First-principles data

Crystal & Space group & Case & Theory & Remark & Result \\
\hline
Ra$_{2}$MgF$_{6}$ (100) surface & I4/mmm, No. 139 & 6.1-Å-thick slab & DFT (PBEsol) & - & γ$_{surf}$ 0.58 J/m² \\
antiperovskite TlCa$_3$N & - & neutral Ca on the Tl site, periodic cell with 40 atoms & HSE03 & doubtful & D(E) averaged from about 0.4 eV below to about 0.4 eV above E$_{F}$ 0.503 states/eV per atom \\
IrCo (10$\bar{1}$1) surface & P$\bar{3}$m1, No. 164 & 6.6-Å-thick slab & HSE06 hybrid DFT & - & work function Φ 4.51 eV \\
HfTi$_{2}$SiO$_{8}$ & Cmm2, No. 35 & - & DD-r²SCANH & - & theoretical maximum bandgap in the neighbourhood of the Fermi energy 3.759 eV; theoretical energy of the lowest unoccupied state relative to the highest occupied state 3.759 eV \\